Calculations on a full inhibitor layer of trichloro(propyl)silane (bound by Si(nPr)Cl3 + H* → SiC3H7Cl2* + HCl) on methylated a-SiO2 slab modeling SiOCH, bearing 2.8 Si-CH3 groups and 1.4 OH groups per nm² (1.45 nm² cell, 0.7 molecules per nm²) with r²SCAN+rVV10 (remark: another form might fill its gaps; one patch of a glass that a learned potential made; the slab may have a lower form; this layer may not form) yield a covered area fraction (van der Waals spheres) of 0.27, a diameter of the largest opening between the molecules of 8.5 Å and a mean height of the topmost atoms of the molecules above the surface of 2.6 Å.